DD-RSH-CAM gives Co on Ti's site in tetragonal BaTiO3 (space group P4mm) (remark: the perfect host is probably unstable at 0 K; less sure for a partly filled d or f shell; this method missed its lab check) a (+/-) thermodynamic transition level above the valence band edge of 1.06 eV, a (+/-) thermodynamic transition level below the conduction band edge of 3.28 eV, a (-/2-) thermodynamic transition level above the valence band edge of 1.56 eV, a (-/2-) thermodynamic transition level below the conduction band edge of 2.78 eV, a (2-/3-) thermodynamic transition level above the valence band edge of 3.63 eV and a (2-/3-) thermodynamic transition level below the conduction band edge of 0.72 eV.

r2SCAN+rVV10 gives Zn on Mo's site in free-standing monolayer 2H-MoS2 (remark: such values missed their lab check) a (-/2-) thermodynamic transition level above the valence band edge of 2.10 eV, a (-/2-) thermodynamic transition level below the conduction band edge of -0.33 eV and a position of the -1/-2 defect transition level relative to E_vac of -4.06 eV.

dielectric-dependent range-separated hybrid r2SCAN gives Sb adsorbed on free-standing single-layer 2H-MoTe2 (remark: such values missed their lab check) a (+/0) thermodynamic transition level above the valence band edge of 0.56 eV, a donor ionization energy (+/0) of 1.34 eV, a position of the +1/0 defect transition level relative to E_vac of -4.84 eV, an acceptor ionization energy (0/-) of 1.61 eV, a (0/-) thermodynamic transition level below the conduction band edge of 0.30 eV and a position of the 0/-1 defect transition level relative to E_vac of -3.79 eV.

HSE06 on r2SCAN geometries gives ruthenium interstitial in amorphous Ga2O3 (mean over cells' lowest sites) (remark: not checked against measurements; a learned potential made the glass; charge or spin leaves the guest in some cells; an electronic state is unsure; a charge between them is left out, as it didn't stay on the guest) a (+/-) thermodynamic transition level above the valence band edge of 3.71 eV.

HSE06 predicts that Ta_Ga in GaAl7N8 (space group Cm) (an ordered alloy) (remark: spin-orbit coupling matters here, and is left out; less sure for a partly filled d or f shell; the host's gap may be too narrow) has a (2+/+) thermodynamic transition level above the valence band edge of 3.29 eV, a (2+/+) thermodynamic transition level below the conduction band edge of 1.94 eV, a (+/0) thermodynamic transition level above the valence band edge of 3.99 eV, a donor ionization energy (+/0) of 1.24 eV, an acceptor ionization energy (0/-) of 5.10 eV and a (0/-) thermodynamic transition level below the conduction band edge of 0.13 eV.

PBEsol on r2SCAN geometries gives ruthenium interstitial in amorphous La2Si2O7 (mean over cells' lowest sites) (remark: not checked against measurements; a learned potential made the glass; this method may prefer other sites) a (+/0) thermodynamic transition level above the valence band edge of 2.47 eV and an acceptor ionization energy (0/-) of 3.18 eV.

HSE06 predicts that the H adatom defect in free-standing monolayer MoSi2N4 (remark: such values missed their lab check) has a (+/-) thermodynamic transition level above the valence band edge of 1.40 eV, a (+/-) thermodynamic transition level below the conduction band edge of 0.88 eV and a position of the +1/-1 defect transition level relative to E_vac of -4.40 eV.

HSE06 predicts that Mo on C's site in C (space group Fd-3m) (net spin 1 μB at charge +1 and 2 μB at charge 0) has a (+/0) thermodynamic transition level above the valence band edge of 0.79 eV and a donor ionization energy (+/0) of 4.51 eV.